Calculated properties

## MnPtGa (space group P-6m2)
DFT (r2SCAN) results
mean atoms-in-molecules (AIM) basin volume for Mn: 11.4 Å3
mean atoms-in-molecules (AIM) basin volume for Pt: 20.8 Å3
mean atoms-in-molecules (AIM) basin volume for Ga: 13.6 Å3

## Mg4VPt15 (space group P4/mmm)
DFT (r2SCAN) results
mean atoms-in-molecules (AIM) basin volume for Mg: 4.9 Å3
mean atoms-in-molecules (AIM) basin volume for V: 8.9 Å3
mean atoms-in-molecules (AIM) basin volume for Pt: 18.2 Å3

## tetragonal europium titanate
DFT (r2SCAN) results
mean atoms-in-molecules (AIM) basin volume for Eu: 16.2 Å3
mean atoms-in-molecules (AIM) basin volume for Ti: 6.8 Å3
mean atoms-in-molecules (AIM) basin volume for O: 12.0 Å3

## Mg6In2Ga (space group P-62m)
DFT (r2SCAN) results
mean atoms-in-molecules (AIM) basin volume for Mg: 8.3 Å3
mean atoms-in-molecules (AIM) basin volume for In: 49.9 Å3
mean atoms-in-molecules (AIM) basin volume for Ga: 45.9 Å3

## InGa4S7 (space group Pmn2_1)
r2SCAN+rVV10 results
mean atoms-in-molecules (AIM) basin volume for In: 28.9 Å3
mean atoms-in-molecules (AIM) basin volume for Ga: 12.3 Å3
mean atoms-in-molecules (AIM) basin volume for S: 28.9 Å3

## ZrPd6In5 (space group Immm)
DFT (r2SCAN) results
mean atoms-in-molecules (AIM) basin volume for Zr: 13.2 Å3
mean atoms-in-molecules (AIM) basin volume for Pd: 19.0 Å3
mean atoms-in-molecules (AIM) basin volume for In: 16.9 Å3

## SiBCNH3Cl5 (space group P21/m)
r2SCAN+rVV10 results
mean atoms-in-molecules (AIM) basin volume for Si: 4.0 Å3
mean atoms-in-molecules (AIM) basin volume for B: 2.5 Å3
mean atoms-in-molecules (AIM) basin volume for C: 9.1 Å3
mean atoms-in-molecules (AIM) basin volume for N: 15.2 Å3
mean atoms-in-molecules (AIM) basin volume for H: 6.5 Å3
mean atoms-in-molecules (AIM) basin volume for Cl: 32.1 Å3

## TaSe2 (space group P-1)
r2SCAN+rVV10 results
mean atoms-in-molecules (AIM) basin volume for Ta: 13.5 Å3
mean atoms-in-molecules (AIM) basin volume for Se: 26.6 Å3

## Sr2Cu3Si5 (space group Ibam)
DFT (r2SCAN) results
mean atoms-in-molecules (AIM) basin volume for Sr: 17.0 Å3
mean atoms-in-molecules (AIM) basin volume for Cu: 15.5 Å3
mean atoms-in-molecules (AIM) basin volume for Si: 18.7 Å3

## C13H19N5O3 (space group P-1)
r2SCAN+rVV10 results
mean atoms-in-molecules (AIM) basin volume for C: 8.1 Å3
mean atoms-in-molecules (AIM) basin volume for H: 6.1 Å3
mean atoms-in-molecules (AIM) basin volume for O: 17.9 Å3
mean atoms-in-molecules (AIM) basin volume for N: 13.4 Å3

## NbW3Fe8 (space group P3m1)
DFT (r2SCAN) results
mean atoms-in-molecules (AIM) basin volume for Nb: 13.8 Å3
mean atoms-in-molecules (AIM) basin volume for W: 17.0 Å3
mean atoms-in-molecules (AIM) basin volume for Fe: 11.6 Å3

## CoGa2TiO6 (space group R3)
r2SCAN+U results
mean atoms-in-molecules (AIM) basin volume for Co: 9.1 Å3
mean atoms-in-molecules (AIM) basin volume for Ga: 7.2 Å3
mean atoms-in-molecules (AIM) basin volume for Ti: 6.9 Å3
mean atoms-in-molecules (AIM) basin volume for O: 11.6 Å3

## Sc3Ru2 (space group I4/mmm)
DFT (r2SCAN) results
mean atoms-in-molecules (AIM) basin volume for Sc: 12.2 Å3
mean atoms-in-molecules (AIM) basin volume for Ru: 27.6 Å3

## C8H12Cl4N4Sn (space group P2_1/c)
r2SCAN+rVV10 results
mean atoms-in-molecules (AIM) basin volume for Sn: 13.7 Å3
mean atoms-in-molecules (AIM) basin volume for C: 9.8 Å3
mean atoms-in-molecules (AIM) basin volume for N: 13.3 Å3
mean atoms-in-molecules (AIM) basin volume for H: 5.7 Å3
mean atoms-in-molecules (AIM) basin volume for Cl: 29.6 Å3

## YPt2Al (space group Pnma)
DFT (r2SCAN) results
mean atoms-in-molecules (AIM) basin volume for Y: 14.4 Å3
mean atoms-in-molecules (AIM) basin volume for Pt: 26.1 Å3
mean atoms-in-molecules (AIM) basin volume for Al: 6.2 Å3

## Fe2CrSe4 (space group Cm)
DFT (r2SCAN) results
mean atoms-in-molecules (AIM) basin volume for Fe: 11.2 Å3
mean atoms-in-molecules (AIM) basin volume for Cr: 10.5 Å3
mean atoms-in-molecules (AIM) basin volume for Se: 25.7 Å3

## Hf2CrFe3 (space group R-3m)
DFT (r2SCAN) results
mean atoms-in-molecules (AIM) basin volume for Hf: 14.4 Å3
mean atoms-in-molecules (AIM) basin volume for Cr: 13.7 Å3
mean atoms-in-molecules (AIM) basin volume for Fe: 14.8 Å3

## AgSn5 (space group Cmmm)
DFT (r2SCAN) results
mean atoms-in-molecules (AIM) basin volume for Ag: 21.2 Å3
mean atoms-in-molecules (AIM) basin volume for Sn: 27.3 Å3

## AgMg2GeSe4 (space group I-42m)
r2SCAN+rVV10 results
mean atoms-in-molecules (AIM) basin volume for Ag: 24.0 Å3
mean atoms-in-molecules (AIM) basin volume for Mg: 6.9 Å3
mean atoms-in-molecules (AIM) basin volume for Ge: 19.5 Å3
mean atoms-in-molecules (AIM) basin volume for Se: 38.3 Å3

## Am2Se2S (space group Cmcm)
r2SCAN+rVV10 results
mean atoms-in-molecules (AIM) basin volume for Am: 20.5 Å3
mean atoms-in-molecules (AIM) basin volume for Se: 30.2 Å3
mean atoms-in-molecules (AIM) basin volume for S: 26.7 Å3

## CaMn2Al10 (space group Cmcm)
DFT (r2SCAN) results
mean atoms-in-molecules (AIM) basin volume for Ca: 13.4 Å3
mean atoms-in-molecules (AIM) basin volume for Mn: 21.0 Å3
mean atoms-in-molecules (AIM) basin volume for Al: 15.7 Å3

## SrMoF7 (space group P2_1)
r2SCAN+U results
mean atoms-in-molecules (AIM) basin volume for Sr: 16.3 Å3
mean atoms-in-molecules (AIM) basin volume for Mo: 8.9 Å3
mean atoms-in-molecules (AIM) basin volume for F: 13.0 Å3

## Y4RhBr5 (space group C2/m)
r2SCAN+rVV10 results
mean atoms-in-molecules (AIM) basin volume for Y: 16.7 Å3
mean atoms-in-molecules (AIM) basin volume for Rh: 35.9 Å3
mean atoms-in-molecules (AIM) basin volume for Br: 37.6 Å3

## Sr2PtRuO6 (space group C2/m)
DFT (r2SCAN) results
mean atoms-in-molecules (AIM) basin volume for Sr: 15.3 Å3
mean atoms-in-molecules (AIM) basin volume for Pt: 12.7 Å3
mean atoms-in-molecules (AIM) basin volume for Ru: 10.4 Å3
mean atoms-in-molecules (AIM) basin volume for O: 11.7 Å3